clean (110) surface of tungsten, reaction [CHO2]* + MoCl5 → Cl* + [CHO2]MoCl4* at a full inhibitor layer of HCOOH (bound by HCOOH → CHO2* + ½ H2; 7.4 per nm²), A = 1.48 nm² per cell
functional: optB88-vdW//r²SCAN+rVV10
remark: not checked against measurements
apparent barrier (transition state vs. separated reactants): -0.45 eV
surface reaction barrier starting from the adsorbed state: 1.44 eV
energy of the adsorbed products relative to the separated reactants: -1.33 eV

amorphous SiO$_2$ with 4.1 OH/nm², reaction MoF6 → MoF5* + F* at a full inhibitor layer of (dimethylamino)trimethylsilane (bound by SiMe3(NMe2) + H* → SiC3H9* + C2H7N; 2.8 per nm²), A = 1.45 nm² per cell
functional: rev-vdW-DF2//r²SCAN+rVV10
remark: not checked against measurements; from a constrained structure, not a true saddle; includes a rearrangement of the surface; one patch of a glass that a learned potential made; the slab has a lower form
apparent barrier (transition state vs. separated reactants): 0.87 eV
surface reaction barrier starting from the adsorbed state: 1.14 eV

amorphous Al$_2$O$_3$ with 7.2 OH/nm², reaction O-H* + MoO2Cl2 → O-MoO2Cl* + HCl at a full inhibitor layer of isopropanol (bound by iPrOH + OH* → C3H7O* + H2O; 3.6 per nm²), A = 1.11 nm² per cell
functional: optB88-vdW//r²SCAN+rVV10
remark: not checked against measurements; one patch of a glass that a learned potential made; the slab has a lower form
apparent barrier (transition state vs. separated reactants): 0.00 eV
surface reaction barrier starting from the adsorbed state: 0.58 eV
energy of the adsorbed products relative to the separated reactants: -0.14 eV
ΔE, separated reactants → separated products: 0.01 eV

clean (110) surface of molybdenum, reaction acetone → C3H5O* + H* (by C-H scission), A = 1.12 nm² per cell
functional: RPBE//r²SCAN+rVV10
remark: r2SCAN+rVV10 missed its lab check on barriers
apparent barrier (transition state vs. separated reactants): -0.14 eV

amorphous Si$_3$N$_4$ surface with 4.3 NH$_2$ nm⁻² and 4.3 NH nm⁻², reaction [CHO2]* + Mo(CO)6 → [CHO2]Mo(CO)5* + CO at a full inhibitor layer of HCOOH (bound by HCOOH + NH2* → CHO2* + NH3; 4.3 per nm²), A = 1.16 nm² per cell
functional: HSE06-D3(BJ)//r²SCAN+rVV10
remark: not checked against measurements; an unconfirmed saddle; its edge-sharing tetrahedra may be unusually reactive; one patch of a glass that a learned potential made; the slab has a lower form
apparent barrier (transition state vs. separated reactants): 0.83 eV
surface reaction barrier starting from the adsorbed state: 1.46 eV

clean (0001) surface of ruthenium, reaction [C6H17NSi2]H* + Ru(EtCp)2 → [C6H17NSi2]Ru(EtCp)* + EtCpH (Ru(EtCp)2 = bis(ethylcyclopentadienyl)ruthenium) at a full inhibitor layer of hexamethyldisilazane (bound by SiMe3(NHSiMe3) → Si2C6H18N* + ½ H2; 1.9 per nm²), A = 1.57 nm² per cell
functional: optB88-vdW//r²SCAN+rVV10
remark: not checked against measurements
apparent barrier (transition state vs. separated reactants): 2.01 eV
surface reaction barrier starting from the adsorbed state: 2.92 eV
energy of the adsorbed products relative to the separated reactants: 1.32 eV
ΔE, separated reactants → separated products: 2.36 eV

bare TiN(100), reaction [C2H3O2]* + Ru(tmm)(CO)3 → [C2H3O2]Ru(tmm)(CO)2* + CO (Ru(tmm)(CO)3 = tricarbonyl(trimethylenemethane)ruthenium) at a full inhibitor layer of acetic acid (bound by AcOH → C2H3O2* + ½ H2; 5.6 per nm²), less one molecule per cell,, 1.78 nm² cell
functional: rev-vdW-DF2//r²SCAN+rVV10
remark: not checked against measurements; from a constrained structure, not a true saddle; other bonds change too; the true top may be higher
apparent barrier (transition state vs. separated reactants): 1.27 eV
surface reaction barrier starting from the adsorbed state: 2.05 eV

amorphous HfO$_2$ with 6.7 OH/nm², reaction O-H* + Hf(NEtMe)4 → O-Hf(NEtMe)3* + HNEtMe (Hf(NEtMe)4 = tetrakis(ethylmethylamido)hafnium) at a full inhibitor layer of trimethoxy(propyl)silane (bound by Si(nPr)(OMe)3 + H* → SiC5H13O2* + CH4O; 2.5 per nm²), less one molecule per cell,, A = 1.19 nm² per cell
functional: rev-vdW-DF2//r²SCAN+rVV10
remark: not checked against measurements; one patch of a glass that a learned potential made
apparent barrier (transition state vs. separated reactants): 0.59 eV
inhibitor-induced shift in transition-state energy (inhibited minus uninhibited surface, each at its best site): 2.35 eV
energy of the adsorbed products relative to the separated reactants: -0.44 eV
ΔE, separated reactants → separated products: -0.40 eV